Relaxed structures from a DFT study of C on O's site next to interstitial Cu in Al2O3 (R-3c)

They can include metastable forms, forms that only their symmetry keeps from distorting, and reference structures, such as a clean host or a free molecule. Many lattices were held, and may come from another functional. Learned potentials proposed many of the starting structures, and made any amorphous part.

A supercell with the defect (32 Al, 1 C, 1 Cu and 47 O atoms, net moment 1 μB), relaxed in r2SCAN:
81
Lattice="4.7596 8.2438 0 9.5191 0 0 4.7596 -2.7479 -8.6642" pbc="T T T"
Al 9.548 -0.001 -8.452
Al 14.279 0.012 -8.431
Al 11.896 4.116 -8.435
Al 16.658 4.107 -8.295
O 5.654 -1.439 -7.711
O 7.888 -0.103 -7.727
O 10.451 -1.371 -7.584
O 12.641 -0.115 -7.571
O 10.26 1.481 -7.597
O 15 1.503 -7.597
O 8.074 2.73 -7.556
O 12.814 2.756 -7.582
O 10.248 4.002 -7.587
O 14.992 4.016 -7.562
O 12.641 5.613 -7.628
O 17.384 5.609 -7.558
Al 7.165 1.334 -6.711
Al 11.902 1.377 -6.743
Al 9.511 5.487 -6.735
Al 14.278 5.502 -6.741
Al 7.099 -1.322 -6.566
Al 9.529 2.753 -6.254
Al 11.895 -1.378 -6.248
Al 14.291 2.745 -6.249
O 8.877 -1.466 -5.459
O 10.96 5.404 -5.471
O 3.995 -1.534 -5.39
C 6.401 0.069 -5.437
O 11.193 0.114 -5.417
O 8.676 1.408 -5.403
O 13.319 1.414 -5.409
O 11.168 2.624 -5.422
O 6.406 2.71 -5.419
O 8.784 4.224 -5.411
O 13.543 4.252 -5.41
O 15.744 5.492 -5.411
Al 4.705 0.014 -4.611
Al 9.559 0.044 -4.584
Al 7.144 4.124 -4.568
Al 11.893 4.075 -4.597
Cu 7.133 -1.318 -4.365
Al 7.071 1.397 -4.122
Al 11.902 1.38 -4.097
Al 9.481 5.471 -4.086
Al 14.325 5.489 -4.101
O 3.297 -0.006 -3.262
O 7.855 2.866 -3.251
O 12.62 2.879 -3.255
O 10.445 4.125 -3.254
O 15.001 6.988 -3.252
O 8.071 0.043 -3.15
O 5.464 1.279 -3.184
O 10.264 1.266 -3.243
O 5.679 4.127 -3.241
O 7.851 5.376 -3.24
O 12.641 5.416 -3.228
O 10.21 6.904 -3.118
Al 9.501 2.748 -2.421
Al 4.756 2.76 -2.41
Al 7.138 6.865 -2.413
Al 11.891 6.881 -2.138
Al 4.755 0.008 -1.934
Al 9.526 0.007 -1.918
Al 7.136 4.12 -1.924
Al 11.891 4.118 -1.929
O 1.661 -0.125 -1.121
O 4.035 1.489 -1.118
O 8.782 1.496 -1.089
O 6.224 2.754 -1.07
O 10.961 2.754 -1.123
O 4.039 4.026 -1.113
O 8.788 4.016 -1.089
O 6.407 5.609 -1.087
O 8.59 6.872 -1.074
O 6.391 -0.114 -1.012
O 11.191 5.586 -1.017
O 13.368 6.883 -1.022
Al 2.384 1.381 -0.377
Al 7.149 1.382 -0.225
Al 4.769 5.483 -0.226
Al 9.505 5.495 -0.225

A supercell with the defect (32 Al, 1 C, 1 Cu and 47 O atoms, net moment 1 μB), relaxed in HSE06:
81
Lattice="4.7596 8.2438 0 9.5191 0 0 4.7596 -2.7479 -8.6642" pbc="T T T"
Al 9.548 -0.001 -8.452
Al 14.278 0.013 -8.43
Al 11.896 4.117 -8.435
Al 16.657 4.107 -8.288
O 5.652 -1.439 -7.713
O 7.888 -0.102 -7.731
O 10.45 -1.371 -7.583
O 12.64 -0.115 -7.572
O 10.259 1.482 -7.597
O 14.998 1.504 -7.598
O 8.074 2.73 -7.554
O 12.814 2.757 -7.583
O 10.248 4.003 -7.585
O 14.99 4.016 -7.56
O 12.639 5.614 -7.628
O 17.383 5.609 -7.556
Al 7.164 1.333 -6.71
Al 11.902 1.378 -6.745
Al 9.511 5.487 -6.734
Al 14.276 5.503 -6.74
Al 7.096 -1.317 -6.572
Al 9.529 2.753 -6.252
Al 11.894 -1.379 -6.247
Al 14.291 2.745 -6.248
O 8.873 -1.466 -5.457
O 10.962 5.409 -5.467
O 3.994 -1.536 -5.392
C 6.404 0.067 -5.435
O 11.193 0.114 -5.417
O 8.677 1.408 -5.403
O 13.317 1.416 -5.412
O 11.168 2.624 -5.422
O 6.405 2.709 -5.419
O 8.785 4.224 -5.411
O 13.542 4.252 -5.409
O 15.743 5.493 -5.41
Al 4.703 0.015 -4.621
Al 9.559 0.044 -4.586
Al 7.144 4.123 -4.57
Al 11.892 4.075 -4.598
Cu 7.136 -1.322 -4.363
Al 7.071 1.395 -4.119
Al 11.902 1.38 -4.097
Al 9.482 5.471 -4.083
Al 14.326 5.489 -4.099
O 3.299 -0.007 -3.266
O 7.855 2.865 -3.251
O 12.619 2.879 -3.255
O 10.445 4.125 -3.253
O 15.002 6.988 -3.252
O 5.464 1.28 -3.184
O 10.264 1.265 -3.244
O 5.68 4.126 -3.24
O 7.852 5.375 -3.24
O 12.642 5.418 -3.225
O 8.071 0.036 -3.147
O 10.218 6.903 -3.118
Al 9.5 2.747 -2.422
Al 4.756 2.759 -2.411
Al 7.139 6.865 -2.415
Al 11.892 6.88 -2.13
Al 4.757 0.008 -1.937
Al 9.525 0.006 -1.918
Al 7.135 4.12 -1.923
Al 11.891 4.118 -1.928
O 1.661 -0.125 -1.122
O 4.035 1.488 -1.12
O 8.782 1.496 -1.089
O 6.224 2.753 -1.069
O 10.96 2.755 -1.123
O 4.039 4.025 -1.114
O 8.788 4.016 -1.089
O 6.407 5.61 -1.087
O 8.59 6.873 -1.076
O 6.39 -0.115 -1.01
O 11.191 5.585 -1.014
O 13.369 6.884 -1.018
Al 2.384 1.381 -0.382
Al 7.149 1.382 -0.226
Al 4.769 5.483 -0.226
Al 9.504 5.495 -0.227

A supercell with the defect (32 Al, 1 C, 1 Cu and 47 O atoms, net moment 1 μB), relaxed in PBEsol:
81
Lattice="4.7596 8.2438 0 9.5191 0 0 4.7596 -2.7479 -8.6642" pbc="T T T"
Al 9.548 -0.001 -8.451
Al 14.28 0.012 -8.427
Al 11.896 4.114 -8.434
Al 16.659 4.107 -8.292
O 5.655 -1.444 -7.716
O 7.885 -0.101 -7.731
O 10.452 -1.37 -7.584
O 12.641 -0.116 -7.569
O 10.259 1.482 -7.595
O 15.001 1.502 -7.594
O 8.077 2.729 -7.556
O 12.816 2.755 -7.581
O 10.248 4.001 -7.587
O 14.99 4.011 -7.563
O 12.645 5.612 -7.635
O 17.383 5.613 -7.558
Al 7.167 1.333 -6.713
Al 11.902 1.376 -6.743
Al 9.511 5.489 -6.738
Al 14.28 5.5 -6.746
Al 7.104 -1.329 -6.562
Al 9.531 2.754 -6.252
Al 11.895 -1.376 -6.245
Al 14.291 2.742 -6.246
O 8.874 -1.465 -5.468
O 10.964 5.403 -5.479
O 3.997 -1.535 -5.39
C 6.402 0.066 -5.439
O 11.192 0.115 -5.415
O 8.672 1.41 -5.4
O 13.319 1.413 -5.407
O 11.17 2.622 -5.421
O 6.409 2.708 -5.423
O 8.786 4.226 -5.413
O 13.544 4.253 -5.411
O 15.742 5.493 -5.413
Al 4.708 0.012 -4.605
Al 9.552 0.042 -4.584
Al 7.145 4.126 -4.571
Al 11.895 4.078 -4.598
Cu 7.131 -1.314 -4.36
Al 7.072 1.398 -4.122
Al 11.901 1.38 -4.093
Al 9.485 5.472 -4.086
Al 14.322 5.49 -4.101
O 3.296 -0.006 -3.261
O 7.854 2.869 -3.252
O 12.619 2.88 -3.254
O 10.447 4.127 -3.255
O 14.996 6.99 -3.253
O 5.464 1.275 -3.186
O 10.263 1.265 -3.24
O 5.681 4.127 -3.243
O 7.85 5.375 -3.242
O 12.64 5.416 -3.228
O 8.069 0.049 -3.147
O 10.204 6.903 -3.112
Al 9.5 2.749 -2.423
Al 4.757 2.76 -2.413
Al 7.136 6.864 -2.417
Al 11.89 6.882 -2.138
Al 4.753 0.008 -1.928
Al 9.527 0.008 -1.914
Al 7.136 4.12 -1.923
Al 11.891 4.118 -1.926
O 1.662 -0.129 -1.12
O 4.037 1.492 -1.118
O 8.781 1.498 -1.089
O 6.224 2.753 -1.071
O 10.958 2.755 -1.122
O 4.041 4.026 -1.115
O 8.789 4.015 -1.089
O 6.406 5.61 -1.088
O 8.588 6.871 -1.075
O 6.387 -0.116 -1.007
O 11.193 5.584 -1.013
O 13.368 6.886 -1.019
Al 2.384 1.38 -0.379
Al 7.149 1.382 -0.227
Al 4.768 5.483 -0.228
Al 9.505 5.495 -0.228

A supercell with the defect (32 Al, 1 C, 1 Cu and 47 O atoms, net moment 1 μB), relaxed in RPBE:
81
Lattice="4.7596 8.2438 0 9.5191 0 0 4.7596 -2.7479 -8.6642" pbc="T T T"
Al 9.549 -0.001 -8.451
Al 14.28 0.013 -8.427
Al 11.895 4.114 -8.434
Al 16.658 4.106 -8.29
O 5.65 -1.442 -7.714
O 7.887 -0.096 -7.73
O 10.449 -1.37 -7.585
O 12.643 -0.112 -7.569
O 10.261 1.478 -7.595
O 15.002 1.499 -7.594
O 8.073 2.728 -7.556
O 12.811 2.755 -7.58
O 10.249 4.003 -7.588
O 14.991 4.015 -7.563
O 12.646 5.61 -7.635
O 17.385 5.609 -7.558
Al 7.165 1.333 -6.714
Al 11.902 1.376 -6.743
Al 9.512 5.488 -6.739
Al 14.28 5.501 -6.747
Al 7.103 -1.326 -6.564
Al 9.53 2.753 -6.253
Al 11.896 -1.376 -6.245
Al 14.291 2.742 -6.246
O 8.877 -1.458 -5.474
O 10.967 5.398 -5.484
O 3.998 -1.531 -5.391
C 6.395 0.071 -5.447
O 11.191 0.111 -5.415
O 8.673 1.408 -5.4
O 13.323 1.413 -5.407
O 11.167 2.624 -5.42
O 6.406 2.712 -5.423
O 8.783 4.222 -5.413
O 13.542 4.25 -5.41
O 15.747 5.493 -5.413
Al 4.709 0.013 -4.606
Al 9.554 0.043 -4.584
Al 7.145 4.126 -4.57
Al 11.895 4.077 -4.596
Cu 7.128 -1.311 -4.36
Al 7.071 1.397 -4.126
Al 11.902 1.379 -4.093
Al 9.484 5.471 -4.087
Al 14.322 5.489 -4.101
O 3.292 -0.006 -3.261
O 7.856 2.864 -3.253
O 12.622 2.875 -3.253
O 10.444 4.127 -3.255
O 14.996 6.987 -3.253
O 5.466 1.276 -3.188
O 10.266 1.269 -3.24
O 5.677 4.126 -3.243
O 7.851 5.378 -3.242
O 12.649 5.412 -3.219
O 8.066 0.057 -3.142
O 10.2 6.898 -3.107
Al 9.5 2.75 -2.424
Al 4.758 2.759 -2.413
Al 7.136 6.864 -2.416
Al 11.891 6.881 -2.135
Al 4.752 0.007 -1.928
Al 9.527 0.009 -1.913
Al 7.136 4.119 -1.923
Al 11.892 4.117 -1.925
O 1.66 -0.125 -1.12
O 4.035 1.488 -1.118
O 8.78 1.496 -1.087
O 6.229 2.752 -1.072
O 10.962 2.756 -1.121
O 4.04 4.028 -1.114
O 8.787 4.019 -1.09
O 6.404 5.606 -1.089
O 8.591 6.871 -1.073
O 6.384 -0.113 -1.007
O 11.192 5.58 -1.012
O 13.373 6.887 -1.018
Al 2.384 1.38 -0.379
Al 7.15 1.382 -0.227
Al 4.769 5.482 -0.228
Al 9.504 5.495 -0.228
